Ru adatom bearing a cyclic C(CHCH3)CHCHCHCH ligand on Ru(10-11) by rev-vdW-DF2 → q_Bader(ads) -0.44 e, Δφ on adsorption at 0.93 nm² per adsorbate -1.12 eV, maximum harmonic vibrational wavenumber of the adsorbate 3087 cm⁻¹
bare Si(111)-(2×2) with adatoms and rest atoms, with adsorbed H2O, non-dissociative adsorption, θ = 0.65 nm⁻² by r2SCAN+rVV10 → total Bader charge summed over the adsorbate atoms, net of nuclear charge 0.00 e, adsorbate-induced shift of the vacuum level -0.28 eV
adsorbed Al(CH3CH(CH2)CH3)3F on the Al–Rh-terminated (110) surface of RhAl by rev-vdW-DF2 → q_Bader(ads) -0.75 e, Δφ on adsorption at 1.77 nm² per adsorbate -0.27 eV, maximum harmonic vibrational wavenumber of the adsorbate 3003 cm⁻¹
RuCp2 adsorbed on hydroxylated wurtzite ZnO(0001), with 5.6 bridging OH per nm², non-dissociative adsorption, θ = 0.92 nm⁻² by r2SCAN+rVV10 (remark: the slab has an unscreened polarization field) → total Bader charge summed over the adsorbate atoms, net of nuclear charge -0.02 e, adsorbate-induced shift of the vacuum level -0.04 eV
adsorbed SiBrCH3 on Si-terminated C54-TiSi2(111) by rev-vdW-DF2 → q_Bader(ads) -0.16 e, Δφ on adsorption at 1.36 nm² per adsorbate 0.00 eV, maximum harmonic vibrational wavenumber of the adsorbate 3028 cm⁻¹
PH3 adsorbed on GaN(0001) with NH2 on 3/4 of the top Ga atoms and NH3 on the remaining 1/4, non-dissociative adsorption, θ = 0.95 nm⁻² by r2SCAN+rVV10 (remark: the slab has an unscreened polarization field) → total Bader charge summed over the adsorbate atoms, net of nuclear charge 0.00 e, adsorbate-induced shift of the vacuum level -0.07 eV
MoBr4(ads) on I-precovered Mo(110) with an I areal density of 5.3 × 10^14 cm⁻², surface cell area 1.12 nm² by rev-vdW-DF2 (remark: the layer rearranges into a higher form than its reference, and a lower one may exist) → q_Bader(ads) -1.06 e, adsorption-induced work function change 0.86 eV, maximum harmonic vibrational wavenumber of the adsorbate 235 cm⁻¹
BuOH adsorbed on amorphous Al2O3 with 7.2 OH per nm², non-dissociative adsorption, θ = 0.90 nm⁻² by r2SCAN+rVV10 (remark: one small patch, and a learned potential made the glass; the surface is metastable, as it has a lower form) → total Bader charge summed over the adsorbate atoms, net of nuclear charge -0.01 e, adsorbate-induced shift of the vacuum level -0.58 eV
benzotriazole adsorbed on bare Ir(111), non-dissociative adsorption, θ = 0.98 nm⁻² by r2SCAN+rVV10 → total Bader charge summed over the adsorbate atoms, net of nuclear charge -0.44 e, work function change upon adsorption -1.18 eV
cyclic fragment cyclo[CH2CH2CHCHCH] adsorbed on the θ-CuAl2(001) surface with Al termination by rev-vdW-DF2 → q_Bader(ads) -1.96 e, Δφ on adsorption at 1.46 nm² per adsorbate 0.01 eV, maximum harmonic vibrational wavenumber of the adsorbate 2964 cm⁻¹
HfF4 adsorbed on amorphous Si3N4 (NH2: 4.3 nm⁻², NH: 4.3 nm⁻²), non-dissociative adsorption, θ = 0.86 nm⁻² by r2SCAN+rVV10 (remark: one small patch, and a learned potential made the glass; the surface is metastable, as it has a lower form) → total Bader charge summed over the adsorbate atoms, net of nuclear charge -0.20 e, adsorbate-induced shift of the vacuum level 1.43 eV
CHCH2CCCH adsorbed on Rh(211) by rev-vdW-DF2 → q_Bader(ads) -0.66 e, Δφ on adsorption at 1.07 nm² per adsorbate -0.48 eV, maximum harmonic vibrational wavenumber of the adsorbate 2942 cm⁻¹
SiHF/t-MoSi2(112) (Si-terminated) by rev-vdW-DF2 → q_Bader(ads) 0.05 e, Δφ on adsorption at 1.24 nm² per adsorbate 0.22 eV, maximum harmonic vibrational wavenumber of the adsorbate 2119 cm⁻¹
SiH2(NEt2)2 adsorbed on bare CoSi2(111), ending in a Si-Co-Si trilayer, non-dissociative adsorption, θ = 0.91 nm⁻² by r2SCAN+rVV10 (remark: partly dissociated, with a bond stretched by over 18%; at best metastable, as a reacted form is lower in r2SCAN+rVV10) → total Bader charge summed over the adsorbate atoms, net of nuclear charge -0.86 e, work function change upon adsorption -1.46 eV
atomic F adsorbed on GaAs(100)-(2×2), ending in As dimers with one H each, surface concentration 0.78E14 cm-2 by r2SCAN+rVV10 (remark: a self-trapped state could be lower; the gap nearly closes, so it's sensitive to the cell and method) → total Bader charge summed over the adsorbate atoms, net of nuclear charge -0.78 e, adsorbate-induced shift of the vacuum level 0.41 eV, modulus of the adsorbate's Hirshfeld-projected spin magnetic moment 0.01 Bohr magnetons
adsorbed GaCl3 on alpha-quartz SiO2(0001), 9.7 geminal SiOH/nm², non-dissociative adsorption, θ = 0.70 nm⁻² by r2SCAN+rVV10 → total Bader charge summed over the adsorbate atoms, net of nuclear charge -0.06 e, adsorbate-induced shift of the vacuum level 0.54 eV
H adatom on clean Ag(111), surface concentration 0.87E14 cm-2 by r2SCAN+rVV10 → total Bader charge summed over the adsorbate atoms, net of nuclear charge -0.24 e, work function change upon adsorption 0.03 eV, modulus of the adsorbate's Hirshfeld-projected spin magnetic moment 0.00 Bohr magnetons
W(NtBu)2(NMe2)2 adsorbed on hydroxylated monoclinic HfO2(-111), with 2.3 terminal OH, 2.3 bridging OH and 2.3 H2O per nm², coverage 0.57 per nm², intact by r2SCAN+rVV10 → total Bader charge summed over the adsorbate atoms, net of nuclear charge 0.10 e, adsorbate-induced shift of the vacuum level -0.83 eV
BuSH adsorbed on Si0.5Ge0.5(100)-(2×1), with one H on each dimer atom, non-dissociative adsorption, θ = 0.82 nm⁻² by r2SCAN+rVV10 (remark: one random arrangement of the alloy) → total Bader charge summed over the adsorbate atoms, net of nuclear charge 0.00 e, adsorbate-induced shift of the vacuum level -0.32 eV
MoCl5 on clean monoclinic WO3(001), non-dissociative adsorption, θ = 0.92 nm⁻² by r2SCAN+rVV10 → total Bader charge summed over the adsorbate atoms, net of nuclear charge 0.04 e, adsorbate-induced shift of the vacuum level 0.14 eV, modulus of the adsorbate's Hirshfeld-projected spin magnetic moment 0.94 Bohr magnetons
PCl3 adsorbed on bare Co(0001), coverage 1.19 per nm², intact by r2SCAN+rVV10 (remark: at best metastable, as a reacted form is lower in r2SCAN+rVV10) → total Bader charge summed over the adsorbate atoms, net of nuclear charge -0.25 e, work function change upon adsorption -0.23 eV, modulus of the adsorbate's Hirshfeld-projected spin magnetic moment 0.09 Bohr magnetons
SiH2Cl2 on β-Ga2O3(010) with a fluorinated surface of 2.9 terminal and 8.7 bridging F per nm², non-dissociative adsorption, θ = 0.73 nm⁻² by r2SCAN+rVV10 (remark: the surface is metastable, as it has a lower form; at best metastable, as a reacted form is lower in r2SCAN+rVV10) → total Bader charge summed over the adsorbate atoms, net of nuclear charge 0.26 e, adsorbate-induced shift of the vacuum level -0.54 eV
iPr-amd adsorbed on Si-terminated NiSi2(111), iPr-amd: N,N'-diisopropylacetamidinate by rev-vdW-DF2 → q_Bader(ads) -0.87 e, Δφ on adsorption at 1.54 nm² per adsorbate -1.12 eV, maximum harmonic vibrational wavenumber of the adsorbate 3124 cm⁻¹
[AlMe2(OiPr)]2 adsorbed on bare Cu(111), coverage 0.67 per nm², intact by r2SCAN+rVV10 → total Bader charge summed over the adsorbate atoms, net of nuclear charge 0.04 e, work function change upon adsorption -0.65 eV
SiH2I2 on a (2×1)-O overlayer at threefold hollows on W(110), θ_O = 1/2 ML, non-dissociative adsorption, θ = 0.88 nm⁻² by r2SCAN+rVV10 (remark: at best metastable, as a reacted form is lower in r2SCAN+rVV10) → total Bader charge summed over the adsorbate atoms, net of nuclear charge 0.14 e, work function change upon adsorption -0.87 eV
AlEt3 adsorbed on 4H-SiC(0001), with one H on each top Si atom, non-dissociative adsorption, θ = 1.02 nm⁻² by r2SCAN+rVV10 → total Bader charge summed over the adsorbate atoms, net of nuclear charge -0.02 e, adsorbate-induced shift of the vacuum level 0.09 eV
HCOOH adsorbate on (2×1)-reconstructed diamond(100) terminated by one H per surface dimer atom, non-dissociative adsorption, θ = 0.99 nm⁻² by r2SCAN+rVV10 → total Bader charge summed over the adsorbate atoms, net of nuclear charge -0.02 e, adsorbate-induced shift of the vacuum level -0.05 eV
atomic S adsorbed on bare cubic TaN(100), distorted, surface concentration 0.65E14 cm-2 by r2SCAN+rVV10 (remark: the thin slab distorts; the surface is metastable, as it has a lower form) → total Bader charge summed over the adsorbate atoms, net of nuclear charge -0.83 e, work function change upon adsorption 0.51 eV, modulus of the adsorbate's Hirshfeld-projected spin magnetic moment 0.00 Bohr magnetons
MoN(PF3)/β-Mo2N(001) (mixed Mo/N termination) by rev-vdW-DF2 → q_Bader(ads) -0.79 e, Δφ on adsorption at 1.08 nm² per adsorbate 0.44 eV, maximum harmonic vibrational wavenumber of the adsorbate 794 cm⁻¹
surface-bound Al(CH3)F on aluminum-terminated Al3Ta(110) by rev-vdW-DF2 → q_Bader(ads) -0.30 e, Δφ on adsorption at 1.4 nm² per adsorbate 0.01 eV, maximum harmonic vibrational wavenumber of the adsorbate 3007 cm⁻¹
cyclo[C(CH2CH3)CH2CH2CHCH] adsorbed on Al/Ni-terminated NiAl(110) by rev-vdW-DF2 → q_Bader(ads) -0.57 e, Δφ on adsorption at 0.94 nm² per adsorbate -0.56 eV, maximum harmonic vibrational wavenumber of the adsorbate 3080 cm⁻¹
CH2N adsorption on Ni-terminated δ-Ni2Si(100), axes ordered b < a < c by rev-vdW-DF2 → q_Bader(ads) -0.76 e, Δφ on adsorption at 1.05 nm² per adsorbate -0.50 eV, maximum harmonic vibrational wavenumber of the adsorbate 3050 cm⁻¹